## Na2CdGe [F-43m]
r2SCAN+SOC results
ΔHf: -0.1 eV/atom

## Sc2ZrSiO7 [Cmc21]
SevenNet-0+D3(BJ) (machine-learned potential) results
ΔHf: -3.1 eV/atom

## Ni3Au [Pm-3m]
DFT-PBEsol results
ΔHf: 0.1 eV/atom

## monoclinic magnesium zinc aluminum oxide (MgZnAl4O8) [Cm]
DFT-r2SCAN results
ΔHf: -3.0 eV/atom

## monoclinic Y2GeSiO7 [Pm]
DFT-r2SCAN results
remark: doubtful: it includes the strain energy of another functional's geometry
ΔHf: -3.2 eV/atom

## H2CuSiO4 [Pm]
DFT-PBEsol results
ΔHf: -1.6 eV/atom
experiment: H2CuSiO4 (dioptase, R-3): formation enthalpy -1.761 eV/atom

## rhombohedral gadolinium gallium oxide (GdGaO3) [R-3c]
DFT-PBE results
ΔHf: -2.6 eV/atom

## VBi4Al7O18 [P2]
PBE+U results
ΔHf: -2.8 eV/atom

## MgLa2TiO6 [R-3]
r2SCAN+rVV10 results
remark: doubtful: it includes the strain energy of another functional's geometry
ΔHf: -3.7 eV/atom

## BiSbSeTe2, two-dimensional crystal
DFT (LDA) results
remark: doubtful: it includes the strain energy of another functional's geometry
ΔHf: -0.2 eV/atom

## SnGe [Imm2]
DFT-PBEsol results
ΔHf: 0.0 eV/atom

## orthorhombic Ga3PAs2 [Imm2]
DFT-PBE results
ΔHf: -0.4 eV/atom

## tetragonal Hg2SeTe [P-4m2]
DFT-PBE results
remark: doubtful
ΔHf: -0.2 eV/atom

## tetragonal scandium gallium nitride (Sc4GaN5) [I4/mmm]
SCAN results
remark: doubtful: it includes the strain energy of another functional's geometry
ΔHf: -1.8 eV/atom

## trigonal Mg3Bi2
SevenNet-0 (machine-learned potential) results
ΔHf: -0.2 eV/atom
experiment: formation enthalpy -155 kJ/mol, or -0.321 eV/atom (La2O3 type (D5_2), 298 K)

## rhombohedral GeSi6C7 [R3m]
revPBE results
remark: doubtful: it includes the strain energy of another functional's geometry
ΔHf: -0.1 eV/atom

## B2NP [R3m]
DFT-PBE results
ΔHf: -0.4 eV/atom

## Ba2ZrTiO6 [I4/mmm]
DFT-r2SCAN results
ΔHf: -3.6 eV/atom

## monoclinic hafnium niobium nitride (HfNb3N4) [C2/c]
DFT-r2SCAN results
ΔHf: -1.5 eV/atom

## monoclinic gold copper germanide (AuCu3Ge4) [P2/m]
PET-OMAD-S (machine-learned potential) results
ΔHf: 0.0 eV/atom

## monoclinic sodium indium chromium oxide (Na2InCrO4) [C2/m]
DFT-PBE results
ΔHf: -1.7 eV/atom

## GeScSb3Te7 [P3m1]
DFT-PBEsol results
remark: doubtful: it includes the strain energy of another functional's geometry
ΔHf: -0.3 eV/atom

## rhombohedral intermetallic FeNi [R-3m]
DFT (LDA) results
ΔHf: 0.0 eV/atom

## WSSe [R3m]
MS2 results
remark: doubtful: it includes the strain energy of another functional's geometry
ΔHf: -0.7 eV/atom